Computed values

formula	space group	case	theory	result
cassiterite (tin dioxide)	-	Cr substitutional on Sn (CrSn), 1 out of 8	PBEsol+U+SOC	net spin moment of the cell 1.999 μB; largest spin moment on one atom 2.229 μB; largest orbital moment on one atom, in size 0.035 μB
Ag3SbF12	P-1	neutral F interstitial, 32-atom cell	r2SCAN+D3(BJ)	net spin moment of the cell 1 μB; largest spin moment on one atom 0.590 μB